Relaxed structures from a DFT study of interstitial O near the interface of amorphous HfO2 on amorphous Al2O3

They can include metastable forms and reference structures, such as a clean host or a free molecule. Learned potentials proposed many of the starting structures, and made any amorphous part.

A periodic cell (Al52Hf40O159, charge +1, net moment 1 μB), relaxed in HSE06:
251
Lattice="11 0 0 0 11 0 0 0 23.3476" pbc="T T T"
Al 7.805 5.725 0.006
Al 3.322 7.137 0.058
O 0.776 4.513 0.169
Hf 0.072 6.545 0.272
Hf 4.706 2.258 0.443
Hf 1.21 9.501 0.36
O 2.428 0.165 0.535
O 9.677 3.07 0.521
O 3.777 5.426 0.528
O 7.21 7.29 0.556
Hf 8.173 1.835 0.795
Hf 4.549 9.97 1.007
Hf 8.116 8.956 1.071
O 1.769 7.597 1.17
O 10.108 8.25 1.152
O 4.451 7.789 1.361
O 8.616 10.991 1.456
O 7.457 4.995 1.605
O 1.008 1.94 1.7
O 6.354 9.805 1.805
Hf 5.338 5.771 1.893
O 4.414 1.107 2.008
O 5.055 3.716 1.962
O 10.184 5.633 2.016
Hf 0.085 3.772 2.171
O 0.893 9.877 2.352
O 7.062 1.746 2.604
O 3.437 9.909 2.657
Hf 2.361 0.709 2.766
O 1.635 4.42 3.079
Hf 2.901 7.978 3.091
Hf 10.661 8.372 3.166
O 8.47 9.037 3.159
Hf 8.438 5.267 3.345
O 3.893 6.25 3.338
Hf 7.41 10.886 3.368
O 9.55 3.49 3.546
O 6.594 6.459 3.505
Hf 5.304 2.611 3.678
O 1.167 7.216 3.707
O 3.494 1.814 4.141
O 9.428 6.97 4.183
O 7.096 3.956 4.335
O 8.981 0.569 4.482
O 1.277 0.85 4.455
O 4.532 4.216 4.614
Hf 2.623 5.129 4.636
Hf 7.475 7.931 4.733
O 6.374 9.747 4.718
O 3.241 8.503 4.967
O 10.772 9.171 4.995
Hf 8.399 2.511 5.06
O 6.47 1.553 5.158
Hf 10.775 0.119 5.494
O 1.905 3.499 5.589
Hf 5.732 5.553 5.633
O 7.763 6.034 5.733
O 5.783 7.583 5.876
O 1.343 6.051 6.05
Hf 4.66 9.277 6.025
O 4.184 0.256 6.095
Hf 2.636 1.62 6.106
O 10.072 5.099 6.143
Hf 10.539 7.186 6.09
O 10.29 2.084 6.194
O 8.579 8.609 6.223
O 3.827 5.848 6.469
O 1.414 0.026 6.843
O 8.12 3.179 6.915
O 4.343 2.804 6.993
Hf 0.643 4.132 7.03
Hf 5.658 1.237 7.193
O 0.924 8.208 7.319
O 9.902 10.63 7.413
O 7.735 0.828 7.525
O 6.29 5.004 7.51
Hf 8.435 5.119 7.484
Hf 2.565 6.958 7.646
Hf 7.93 9.84 7.581
O 5.89 10.121 7.682
O 1.601 2.429 7.849
O 3.711 8.694 7.836
O 9.588 6.939 7.859
Hf 9.431 1.812 8.089
O 10.073 3.821 8.429
O 1.515 5.341 8.404
Hf 0.635 9.938 8.363
Hf 4.879 4.035 8.594
O 3.869 0.797 8.683
O 5.993 2.367 8.923
O 4.126 5.893 9.291
O 10.988 0.818 9.381
O 8.382 9.251 9.377
Hf 4.277 9.933 9.417
O 8.377 5.494 9.536
Hf 2.207 1.647 9.617
O 3.198 3.498 9.694
O 2.116 10.343 9.745
O 2.257 7.312 9.932
Hf 9.411 7.352 9.863
O 10.998 8.671 9.909
O 8.894 2.206 10.012
O 5.784 8.467 10.006
Hf 2.219 5.229 10.278
O 5.825 10.956 10.429
Hf 9.584 4.093 10.527
O 0.776 3.848 10.584
O 5.617 3.997 10.784
Hf 4.527 7.151 10.845
Hf 5.543 1.91 10.866
O 10.478 6.078 11.034
Hf 7.226 9.62 11.062
O 3.636 8.963 11.231
Hf 10.152 0.895 11.293
O 3.679 1.478 11.277
Hf 1.523 8.906 11.333
O 8.355 7.891 11.499
O 1.254 1.492 11.596
O 8.196 0.308 11.736
Al 6.505 4.775 12.039
O 3.211 5.962 12.007
O 6.121 6.514 12.023
O 8.239 4.472 12.051
O 10.948 10.132 12.056
O 10.161 2.737 12.156
Al 0.861 3.216 12.236
Al 2.676 1.23 12.741
O 6.389 2.068 12.704
Al 10.714 6.311 12.774
O 1.099 7.467 12.831
Al 7.46 7.349 12.966
O 6.803 9.106 13
O 0.611 4.819 13.128
O 2.098 10.425 13.171
Al 8.032 1.313 13.311
O 2.254 2.99 13.362
O 9.041 6.383 13.597
Al 2.701 6.633 13.588
O 4.133 0.699 13.74
O 9.721 0.685 13.66
O 6.567 4.62 13.835
Al 0.276 10.645 13.792
Al 8.35 4.548 13.946
O 3.492 8.209 14.012
Al 5.558 1.568 14.215
O 8.571 2.806 14.259
Al 3.508 10.029 14.267
O 6.947 0.476 14.533
O 4.358 5.904 14.506
O 0.841 1.245 14.613
Al 1.483 4.122 14.647
O 6.726 7.324 14.745
Al 6.807 9.708 14.67
Al 10.158 2.11 14.809
Al 4.887 7.57 14.975
Al 5.383 4.644 15.108
O 1.969 5.857 15.076
O 10.831 9.652 15.202
O 10.8 3.796 15.322
O 5.131 9.512 15.291
O 5.167 2.861 15.375
O 8.236 9.158 15.579
O 8.434 5.204 15.781
Al 8.235 7.27 15.841
O 2.956 10.781 15.808
Al 2.072 1.343 15.856
O 2.264 3.154 16.063
O 10.026 7.048 16.239
O 9.621 1.208 16.252
Al 9.319 10.41 16.306
Al 10.263 5.166 16.427
Al 0.058 8.47 16.5
Al 2.546 6.462 16.695
O 4.256 7.396 16.665
O 5.843 4.933 16.855
Al 4.314 10.31 16.996
Al 5.453 2.45 17.145
O 5.142 0.794 17.245
O 1.626 7.935 17.162
O 7.23 2.856 17.297
Al 7.612 4.661 17.286
O 0.846 5.361 17.327
O 1.041 1.032 17.361
Al 8.478 1.642 17.497
O 7.379 7.161 17.453
O 7.977 10.966 17.549
Al 2.031 3.994 17.622
O 10.332 9.707 17.621
O 2.247 1.323 17.813
Al 5.636 7.619 17.788
O 9.614 4.41 17.943
O 3.246 5.289 17.859
O 5.556 9.35 17.988
O 2.989 10.073 18.302
O 4.465 3.188 18.443
Al 4.943 4.962 18.467
Al 2.122 8.632 18.72
Al 6.937 10.191 18.7
O 1.076 3.527 19.006
O 7.603 5.099 19.023
O 9.105 2.034 19.071
Al 0.007 5.106 19.122
O 5.34 6.591 19.153
Al 8.038 6.93 19.235
Al 10.71 10.386 19.228
Al 2.699 0.344 19.548
O 9.786 6.765 19.474
O 7.732 8.819 19.487
Al 8.777 3.795 19.562
O 0.651 8.953 19.642
O 0.91 0.543 19.807
O 1.134 6.231 19.964
O 3.062 7.908 19.985
O 6.715 0.378 20.067
O 2.804 1.963 20.245
Al 1.062 2.291 20.263
Al 4.023 3.196 20.307
O 5.369 4.462 20.295
O 9.447 10.791 20.359
Al 8.256 1.266 20.495
Al 0.023 7.531 20.469
O 10.184 4.217 20.576
O 3.81 10.575 20.691
O 7.78 2.999 20.799
Al 2.708 6.281 20.796
Al 5.768 6.089 20.993
O 7.319 6.955 20.956
O 2.991 4.498 21.095
Al 7.322 8.687 21.21
Al 4.045 8.807 21.211
Al 5.35 0.274 21.292
O 5.082 2.22 21.4
O 5.735 9.334 21.525
Al 6.379 3.486 21.646
O 4.361 6.952 21.726
O 0.515 2.445 21.939
Al 9.571 10.662 22.115
O 0.089 8.055 22.16
O 8.495 1.034 22.279
Al 10.38 3.881 22.382
O 6.448 5.1 22.402
O 1.972 6.33 22.433
O 8.449 9.323 22.413
O 9.47 5.537 22.744
O 3.167 8.942 22.826
Al 2.528 4.544 22.891
O 0.1 10.954 22.884
O 5.232 0.369 23.057
O 2.846 2.788 23.235
Al 1.361 1.561 23.316
O 6.622 2.728 23.294

A periodic cell (Al52Hf40O159, charge +2), relaxed in HSE06:
251
Lattice="11 0 0 0 11 0 0 0 23.3476" pbc="T T T"
Al 3.315 7.131 0.074
O 0.785 4.51 0.165
Hf 0.07 6.539 0.274
Hf 1.209 9.497 0.371
O 2.431 0.159 0.529
Hf 4.707 2.253 0.453
O 9.68 3.062 0.525
O 3.78 5.422 0.521
O 7.227 7.295 0.523
Hf 8.166 1.839 0.803
Hf 4.552 9.969 1.023
Hf 8.119 8.953 1.079
O 1.768 7.587 1.17
O 10.114 8.249 1.152
O 4.454 7.779 1.371
O 8.616 10.991 1.444
O 7.448 4.998 1.595
O 1.017 1.94 1.697
O 6.355 9.796 1.82
Hf 5.329 5.762 1.904
O 4.409 1.097 2.009
O 5.048 3.707 1.965
O 10.179 5.626 2.002
Hf 0.085 3.767 2.176
O 0.888 9.882 2.352
O 7.054 1.741 2.602
O 3.429 9.903 2.66
Hf 2.358 0.704 2.77
O 1.631 4.419 3.084
Hf 2.902 7.972 3.104
Hf 10.659 8.375 3.172
O 8.473 9.043 3.164
Hf 8.434 5.266 3.337
O 3.891 6.242 3.35
Hf 7.409 10.885 3.377
O 9.547 3.491 3.542
O 6.594 6.462 3.5
Hf 5.302 2.605 3.688
O 1.164 7.218 3.711
O 3.498 1.797 4.15
O 9.424 6.966 4.176
O 7.094 3.957 4.328
O 8.979 0.579 4.483
O 1.272 0.854 4.457
O 4.527 4.206 4.623
Hf 2.618 5.122 4.645
Hf 7.472 7.93 4.736
O 6.382 9.755 4.738
O 3.24 8.51 4.974
O 10.769 9.175 4.996
Hf 8.396 2.518 5.062
O 6.466 1.557 5.165
Hf 10.77 0.123 5.492
O 1.9 3.491 5.596
Hf 5.723 5.556 5.632
O 7.755 6.035 5.734
O 5.781 7.587 5.878
Hf 4.656 9.275 6.041
O 4.177 0.256 6.132
Hf 2.629 1.615 6.107
O 10.06 5.092 6.14
O 1.328 6.042 6.052
Hf 10.527 7.179 6.088
O 10.294 2.093 6.203
O 8.584 8.6 6.226
O 3.819 5.862 6.456
O 1.41 0.027 6.845
O 8.111 3.177 6.918
O 4.33 2.799 7.009
Hf 0.63 4.12 7.027
Hf 5.661 1.241 7.208
O 0.915 8.203 7.316
O 9.895 10.632 7.403
O 7.732 0.828 7.525
O 6.276 4.992 7.505
Hf 8.424 5.118 7.48
Hf 2.552 6.954 7.64
Hf 7.924 9.842 7.573
O 5.885 10.124 7.701
O 3.71 8.685 7.847
O 1.602 2.42 7.872
O 9.584 6.929 7.86
Hf 9.423 1.815 8.091
O 10.059 3.829 8.432
O 1.556 5.302 8.392
Hf 0.619 9.935 8.355
Hf 4.879 4.022 8.596
O 3.889 0.814 8.753
O 5.994 2.37 8.939
O 4.134 5.87 9.299
O 10.967 0.808 9.384
O 8.38 9.275 9.375
Hf 4.282 9.927 9.427
O 8.348 5.501 9.533
Hf 2.194 1.622 9.626
O 2.106 10.338 9.739
O 3.222 3.442 9.766
O 2.245 7.289 9.925
Hf 9.389 7.364 9.856
O 10.989 8.668 9.903
O 8.892 2.215 10.016
O 5.787 8.469 10.014
Hf 2.236 5.211 10.272
Hf 9.554 4.117 10.521
O 5.815 10.965 10.454
O 0.735 3.907 10.592
O 5.616 3.993 10.812
Hf 4.531 7.143 10.84
Hf 5.458 1.915 10.883
O 10.424 6.103 11.047
Hf 7.224 9.641 11.058
O 3.629 8.942 11.222
Hf 10.121 0.92 11.288
Hf 1.517 8.9 11.31
O 3.652 1.38 11.403
O 8.338 7.905 11.494
O 1.205 1.539 11.581
O 8.174 0.336 11.767
O 3.202 5.95 12.006
O 6.105 6.526 12.037
O 10.943 10.15 12.047
O 8.231 4.489 12.066
Al 6.495 4.789 12.053
O 10.124 2.749 12.176
Al 0.8 3.279 12.234
Al 2.541 1.27 12.775
O 6.261 2.017 12.755
Al 10.669 6.352 12.776
O 1.08 7.479 12.828
Al 7.449 7.365 12.96
O 6.796 9.117 12.994
O 2.136 10.389 13.117
O 0.532 4.858 13.162
Al 7.977 1.312 13.341
O 2.198 3.069 13.333
O 9.007 6.432 13.623
Al 2.656 6.612 13.566
O 9.694 0.671 13.707
O 6.576 4.649 13.845
Al 0.248 10.625 13.771
Al 8.348 4.548 13.947
O 3.463 8.154 14.009
O 3.79 0.992 14.144
Al 5.473 1.591 14.315
O 8.558 2.8 14.275
Al 3.41 9.917 14.293
O 0.924 1.208 14.509
O 4.351 5.897 14.541
O 6.878 0.476 14.553
Al 1.472 4.131 14.642
Al 6.806 9.703 14.66
Al 10.171 2.101 14.797
O 6.713 7.351 14.757
Al 4.883 7.555 14.958
Al 5.419 4.687 15.135
O 1.963 5.853 15.074
O 5.098 9.527 15.214
O 10.833 9.641 15.188
O 10.828 3.759 15.349
O 5.207 2.946 15.412
Al 2.395 1.3 15.516
O 8.242 9.173 15.572
O 8.457 5.198 15.781
Al 8.255 7.273 15.817
O 2.851 10.536 15.862
O 2.33 3.087 16.044
O 10.046 7.049 16.234
O 9.689 1.215 16.273
Al 9.343 10.42 16.284
Al 10.28 5.162 16.416
Al 0.074 8.471 16.488
Al 2.574 6.48 16.675
O 4.269 7.454 16.665
O 5.887 4.972 16.881
Al 4.352 10.263 16.92
O 5.072 0.82 16.973
Al 5.474 2.456 17.139
O 1.326 1.055 17.202
O 1.647 7.953 17.165
O 7.25 2.85 17.322
Al 7.644 4.661 17.297
O 0.873 5.367 17.3
O 7.414 7.18 17.45
Al 8.524 1.654 17.502
O 8 10.981 17.545
Al 2.066 4.001 17.56
O 10.367 9.726 17.609
O 2.385 1.044 17.818
O 3.282 5.287 17.808
Al 5.67 7.624 17.78
O 9.642 4.409 17.937
O 5.587 9.38 17.96
O 4.467 3.164 18.434
O 3.011 10.163 18.357
Al 4.96 4.96 18.464
Al 2.114 8.646 18.721
Al 6.991 10.178 18.708
O 1.113 3.512 18.931
O 7.642 5.104 19.031
O 9.14 2.034 19.084
Al 0.052 5.112 19.088
O 5.352 6.599 19.143
Al 8.071 6.926 19.232
Al 10.669 10.376 19.238
O 9.822 6.758 19.468
O 7.77 8.812 19.491
Al 8.815 3.8 19.567
Al 2.642 0.328 19.717
O 0.856 0.587 19.733
O 0.664 8.978 19.66
O 1.179 6.253 19.924
O 6.714 0.391 20.039
O 3.091 7.95 19.965
O 2.759 1.98 20.244
Al 1 2.343 20.241
Al 4.017 3.191 20.301
O 5.372 4.457 20.271
O 9.427 10.785 20.372
Al 8.259 1.276 20.498
Al 0.048 7.526 20.473
O 10.264 4.181 20.552
O 7.803 3.014 20.798
Al 2.736 6.292 20.791
O 3.795 10.575 20.771
O 7.337 6.949 20.943
Al 5.784 6.084 20.977
O 2.996 4.5 21.079
Al 7.346 8.673 21.218
Al 4.066 8.794 21.237
Al 5.374 0.27 21.304
O 5.085 2.207 21.374
O 5.756 9.339 21.488
Al 6.384 3.479 21.637
O 4.369 6.948 21.706
O 0.513 2.431 21.941
Al 9.561 10.67 22.134
O 0.091 8.043 22.158
O 8.483 1.04 22.279
Al 10.391 3.873 22.392
O 6.453 5.095 22.38
O 1.979 6.331 22.419
O 8.454 9.324 22.42
O 9.474 5.517 22.722
O 3.18 8.928 22.838
Al 2.533 4.543 22.882
O 0.109 10.944 22.868
O 5.253 0.362 23.066
O 2.855 2.784 23.218
Al 1.371 1.56 23.317
O 6.616 2.728 23.285
Al 7.807 5.719 23.341

A periodic cell (Al52Hf40O158), relaxed in r2SCAN:
250
Lattice="11 0 0 0 11 0 0 0 23.3476" pbc="T T T"
O 0.774 4.496 0.142
Hf 0.081 6.539 0.238
Hf 1.226 9.487 0.336
O 2.444 0.155 0.528
Hf 4.706 2.278 0.45
O 9.691 3.059 0.503
O 3.776 5.434 0.53
O 7.139 7.269 0.591
Hf 8.187 1.829 0.807
Hf 4.541 9.966 0.958
Hf 8.095 8.933 1.106
O 1.768 7.592 1.157
O 10.075 8.211 1.162
O 4.446 7.808 1.311
O 8.618 10.976 1.477
O 7.503 4.985 1.554
O 1.008 1.921 1.678
Hf 5.379 5.806 1.838
O 6.336 9.817 1.802
O 4.423 1.143 2.018
O 5.088 3.748 1.957
O 10.219 5.631 2.009
Hf 0.095 3.757 2.15
O 0.908 9.845 2.349
O 7.076 1.759 2.621
O 3.46 9.921 2.631
Hf 2.361 0.706 2.757
O 1.664 4.394 3.049
Hf 2.923 7.983 3.055
Hf 10.694 8.314 3.153
O 8.462 9.032 3.179
Hf 8.45 5.26 3.299
O 3.934 6.271 3.327
Hf 7.399 10.889 3.373
O 9.556 3.473 3.52
O 6.626 6.466 3.471
Hf 5.292 2.627 3.671
O 1.214 7.157 3.695
O 3.486 1.813 4.144
O 9.432 6.948 4.182
O 7.104 3.979 4.329
O 1.253 0.862 4.432
O 8.964 0.565 4.497
O 4.508 4.219 4.62
Hf 2.599 5.169 4.609
Hf 7.465 7.928 4.735
O 6.366 9.76 4.734
O 3.22 8.552 4.934
O 10.785 9.155 4.97
Hf 8.392 2.521 5.053
O 6.448 1.578 5.169
Hf 10.768 0.109 5.479
O 1.9 3.522 5.578
Hf 5.706 5.557 5.64
O 7.735 6.065 5.773
O 5.746 7.59 5.848
O 1.311 6.056 6.05
Hf 4.634 9.289 6.022
O 4.168 0.272 6.115
Hf 2.623 1.64 6.107
O 10.04 5.083 6.135
Hf 10.509 7.18 6.096
O 10.289 2.095 6.188
O 8.588 8.613 6.218
O 3.801 5.881 6.457
O 1.413 0.029 6.822
O 8.096 3.18 6.913
O 4.324 2.819 7.014
Hf 0.623 4.13 7.021
Hf 5.65 1.256 7.203
O 0.905 8.216 7.313
O 9.899 10.636 7.41
O 7.726 0.832 7.517
O 6.255 5.005 7.516
Hf 8.405 5.114 7.492
Hf 7.918 9.844 7.576
Hf 2.538 6.96 7.659
O 5.877 10.126 7.696
O 3.688 8.706 7.832
O 1.593 2.43 7.854
O 9.576 6.924 7.864
Hf 9.423 1.81 8.089
O 10.057 3.819 8.438
O 1.487 5.337 8.405
Hf 0.637 9.95 8.355
Hf 4.864 4.04 8.632
O 3.874 0.823 8.727
O 6 2.377 8.939
O 4.109 5.912 9.302
O 10.988 0.837 9.382
O 8.376 9.258 9.369
Hf 4.273 9.937 9.416
O 8.341 5.488 9.543
Hf 2.189 1.674 9.649
O 3.168 3.52 9.7
O 2.107 10.367 9.735
O 2.212 7.323 9.916
Hf 9.407 7.34 9.866
O 10.972 8.687 9.893
O 8.849 2.188 10.001
O 5.78 8.462 10.02
Hf 2.167 5.24 10.297
O 5.827 10.956 10.449
Hf 9.545 4.074 10.539
O 0.766 3.807 10.593
O 5.573 3.996 10.803
Hf 5.548 1.907 10.89
Hf 4.512 7.152 10.873
O 10.48 6.056 11.022
Hf 7.235 9.622 11.065
O 3.618 8.979 11.214
Hf 10.164 0.88 11.295
O 3.677 1.528 11.33
Hf 1.499 8.908 11.32
O 8.346 7.873 11.486
O 1.246 1.482 11.644
O 8.23 0.289 11.786
O 3.172 5.957 12.009
O 6.101 6.503 12.037
O 10.119 2.731 12.131
O 8.182 4.434 12.065
Al 6.448 4.756 12.083
O 10.933 10.117 12.068
Al 0.828 3.212 12.279
O 6.415 2.054 12.716
Al 2.687 1.244 12.808
Al 10.709 6.306 12.784
O 1.077 7.493 12.773
Al 7.46 7.331 12.966
O 6.823 9.101 12.992
O 0.583 4.804 13.125
O 2.098 10.438 13.178
Al 8.099 1.338 13.339
O 2.166 2.934 13.475
O 9.023 6.348 13.567
Al 2.69 6.66 13.614
O 9.834 0.742 13.685
O 4.16 0.651 13.77
Al 0.3 10.612 13.818
O 6.494 4.579 13.877
O 3.609 8.183 13.89
Al 8.293 4.532 13.977
Al 5.588 1.53 14.233
Al 3.57 9.954 14.186
O 8.619 2.806 14.316
O 7.013 0.478 14.544
O 4.269 5.87 14.52
Al 1.512 4.221 14.712
O 6.74 7.278 14.72
Al 6.844 9.71 14.657
O 0.88 1.128 14.928
Al 10.22 2.101 14.932
O 1.746 6.061 15.011
Al 4.902 7.516 15.001
Al 5.266 4.598 15.155
O 10.851 9.588 15.192
O 5.197 9.498 15.267
O 5.156 2.803 15.387
O 10.873 3.754 15.391
O 8.24 9.146 15.582
O 8.382 5.163 15.781
Al 8.211 7.253 15.848
O 2.941 10.385 15.779
Al 1.99 0.749 16.174
O 2.564 4.04 16.164
O 9.971 7.026 16.173
O 9.633 1.164 16.321
Al 9.333 10.356 16.346
Al 10.196 5.128 16.445
Al 0.103 8.356 16.462
O 4.416 7.423 16.686
Al 2.209 6.012 16.806
O 5.802 4.897 16.896
Al 4.372 10.137 16.951
Al 5.408 2.365 17.136
O 5.101 0.704 17.184
O 1.643 7.806 17.152
Al 7.591 4.598 17.32
O 7.166 2.78 17.358
O 0.618 5.481 17.418
Al 8.469 1.611 17.547
O 7.424 7.163 17.478
O 2.405 1.606 17.578
O 10.398 9.656 17.601
O 8.006 10.915 17.604
Al 2.514 3.434 17.808
Al 5.705 7.629 17.815
O 9.491 4.275 17.89
O 5.577 9.348 18.072
O 2.921 10.055 18.18
O 3.151 5.368 18.268
O 4.347 3.19 18.389
Al 4.893 5.034 18.496
Al 2.126 8.577 18.653
Al 6.956 10.171 18.763
O 1.125 3.528 18.959
O 9.11 1.995 19.116
Al 0.103 5.047 19.084
O 7.595 5.082 19.069
Al 2.714 0.473 19.231
O 5.46 6.623 19.208
Al 10.717 10.328 19.221
Al 8.014 6.902 19.284
O 0.881 0.604 19.496
O 9.743 6.786 19.507
Al 8.787 3.78 19.562
O 7.708 8.788 19.561
O 0.689 8.937 19.663
O 3.079 7.892 19.932
O 1.085 6.211 20.025
O 6.729 0.39 20.093
O 2.767 1.975 20.195
Al 1.002 2.272 20.18
O 5.348 4.438 20.265
Al 3.983 3.204 20.363
O 9.483 10.748 20.387
Al 8.279 1.25 20.536
O 10.22 4.18 20.541
Al 0 7.528 20.469
O 3.805 10.622 20.515
Al 2.709 6.245 20.701
O 7.813 2.998 20.843
Al 5.758 6.079 20.999
O 2.984 4.483 21.135
O 7.337 6.921 21.078
Al 4.003 8.852 21.125
Al 5.299 0.29 21.249
Al 7.278 8.662 21.27
O 5.069 2.221 21.388
O 5.689 9.348 21.538
Al 6.379 3.465 21.642
O 4.355 6.949 21.706
O 0.51 2.396 21.894
Al 9.576 10.611 22.138
O 0.073 8.087 22.172
O 8.515 0.999 22.307
Al 10.392 3.857 22.346
O 6.387 5.065 22.423
O 1.974 6.335 22.405
O 8.419 9.305 22.457
O 9.472 5.532 22.715
O 3.142 8.956 22.765
Al 2.525 4.556 22.895
O 0.111 10.948 22.887
O 5.183 0.385 23.026
O 2.843 2.785 23.235
Al 1.368 1.541 23.284
O 6.632 2.693 23.29
Al 7.791 5.747 23.281
Al 3.333 7.138 23.339
